Pt3Au2Cu4 (space group C2/m), (100) surface, 8.0 Å film | r2SCAN+rVV10 (remark: doubtful: it includes the strain energy of another functional's geometry) | specific surface energy 2.03 J/m²
FeCo4Pd3B8 (space group P1, triclinic) | PET-OMat-S (machine-learned potential) | average volume per atom 8.8 Å³ per atom
CdHg5Se2Te4 (space group Cm, monoclinic), neutral selenium self-interstitial (Se_i), 36-atom cell | M06-SX | computed largest eigenvalue gap in the neighborhood of the Fermi level 0.553 eV | computed highest occupied to lowest unoccupied eigenvalue gap 0.553 eV
Si15C (space group Cmm2, orthorhombic), neutral copper interstitial (Cu_i), 32-atom cell, Si-rich | HSE06 (remark: doubtful: it includes the strain energy of another functional's geometry) | E_f 1.46 eV
φ-AgIn2 (space group I4/mcm), (100) surface, 13.6 Å film | r2SCAN | specific surface energy 0.66 J/m²
CaAuP (space group P6_3/mmc, hexagonal), (11-20) face, 8.5 Å film | mBEEF | E_vac − E_CBM 3.29 eV
SrTl2O2 (space group R-3m, rhombohedral), ultrathin sheet, 2 layers | HSE06+D3 | computed bandgap energy 2.76 eV
Y4AgSeS2 (space group P2/m, monoclinic), neutral antisite selenium on the silver sublattice (Se_Ag), 32-atom cell | r2SCAN | average outward relaxation of the first-neighbor shell around the defect 0.003 Å | maximum displacement of a host atom from its unrelaxed position 0.062 Å
Rb2Ag2ZrS2Se2 (space group C2), Ti substituting for Zr, 1 in 4 | r2SCAN+SOC (remark: doubtful: it includes the strain energy of another functional's geometry) | substitution energy E_sub 0.44 eV
Ta6VRu (space group I4/mmm, tetragonal), tungsten-for-vanadium substitution (W_V), 1 in 4 | vdW-DF3-opt1 (remark: doubtful: it includes the strain energy of another functional's geometry) | substitution energy E_sub -0.23 eV
Au3Ag2 (space group I4/mmm), (110) surface, 6.1 Å film | r2SCAN+SOC | E_vac − EF 4.79 eV
Mg4Ag5Bi (space group P4/mmm, tetragonal), (110) face, 7.1 Å film | PBEsol | density of states within about 0.2 eV of the Fermi energy 0.373 states/eV per atom